Simulation summary

1. MgO [Fm-3m], F on O's site next to Ti on Mg's site, charge 0, spin 3/2, about Cs symmetry, nucleus: Mg with 5 O at 2.03 to 2.13 Å, 2.93 Å from the atom with the most spin, mean of 2 alike: r2SCAN on HSE06 geometries (remark: the isotropic part lacks core polarization) isotropic part of the ²⁵Mg hyperfine tensor -7.83 MHz, ²⁵Mg axial hyperfine parameter b (A∥ = a + 2b) -0.62 MHz